{"compound": "TiN (titanium mononitride)", "space_group": "Fm-3m, no. 225", "system": "vacancy-mediated migration of silver, occupying the N lattice site, associated with a missing N atom", "method": "r2SCAN", "remark": "not checked against measurements", "impurity–vacancy binding energy (positive if attractive) [eV]": 0.04}
{"compound": "Al3Sc (scandium trialuminide)", "space_group": "Pm-3m, no. 221", "system": "vacancy-mediated migration of rhodium, occupying the Al lattice site, associated with a missing Al atom", "method": "PBEsol on r²SCAN geometries", "remark": "not checked against measurements", "impurity–vacancy binding energy (positive if attractive) [eV]": -0.12}
{"compound": "NiAl", "space_group": "Pm-3m", "system": "Ga migration by the vacancy mechanism, on Ni's site, paired with a vacancy of Ni", "method": "optB86b-vdW on r²SCAN geometries", "remark": "not checked against measurements", "impurity–vacancy binding energy (positive if attractive) [eV]": 0.09}
{"compound": "NiSi (nickel monosilicide)", "space_group": "Pnma, no. 62", "system": "vacancy-mediated migration of cobalt, Ni-substitutional, in a pair with V_Ni, axes chosen so that c > a > b", "method": "PBEsol on r²SCAN geometries", "remark": "not checked against measurements", "impurity–vacancy binding energy (positive if attractive) [eV]": 0.05}